First-principles data

We ran r2SCAN+rVV10 on ZrI2 (space group Pmn21) and found that its heat of formation is -1.05 eV/atom. Experimentally, ZrI2 (phase not stated) has a formation enthalpy of -0.895 eV/atom (298 K).

When monoclinic AuKCsF6 (space group Cm) is calculated with r²SCAN, the size of the spin moment per gold atom with spin-orbit interaction included is 0.38 Bohr magnetons.

When tetragonal MgAg2SiS4 (space group I-42m) is calculated with r²SCAN, the rigidity modulus is 17.9 GPa, the elastic modulus is 49.2 GPa, the Poisson's ratio is 0.37, the mass density is 3.80 g/cc, the B is 63.9 GPa and the A_U is 0.43.

When trigonal LuLi3P2 (space group P-3m1) is calculated with r²SCAN, the EFG V_zz (Lu) is -2.25 ×10²¹ V/m², the η_Q(Lu) is 0.00, the magnitude of e²qQ/h at the Lu site is 190 MHz, the maximum lutetium nuclear quadrupole resonance (NQR) frequency is 40.7 MHz, the EFG V_zz (P) is 0.35 ×10²¹ V/m² and the η_Q(P) is 0.00.

We ran r²SCAN on ScPdAgAl (space group F-43m) (remark: metallic, and in good metals electrons carry most of the heat) and found that its Pugh ratio (K/G) is 3.74, its longitudinal wave speed c_L is 4.83 km/s, its shear-wave speed c_s is 2.15 km/s, its mean acoustic wave velocity is 2.42 km/s, its Debye temperature is 282 K and its minimum lattice thermal conductivity is 0.77 W m-1 K-1.

We ran r2SCAN+rVV10 on monoclinic SnK3Te3 (space group P21/c) and found that its shortest Sn–Te distance is 2.74 angstrom and its shortest K–Te distance is 3.43 angstrom.

When CsScP2SeS6 (space group C2) is calculated with r2SCAN+rVV10 shifted to the HSE06 gap, the long-wavelength index of refraction is 2.22, the high-frequency relative permittivity is 4.92, the refractive index at 589 nm is 2.33, the birefringence in the long-wavelength limit is 0.144, the birefringence value (Δn) at λ = 589 nm is 0.195 and the Abbe number V_d is 14.

We ran r²SCAN on Ni3Rh2Ga8 (space group Cmmm) and found that its occupation n_3d per Ni atom is 8.9, its band center ε_3d − E_F of occupied Ni states is -2.32 eV, its occupation n_4d per Rh atom is 8.4, its band center ε_4d − E_F of occupied Rh states is -3.02 eV, its occupation n_4s per Ga atom is 1.1 and its band center ε_4s − E_F of occupied Ga states is -7.18 eV.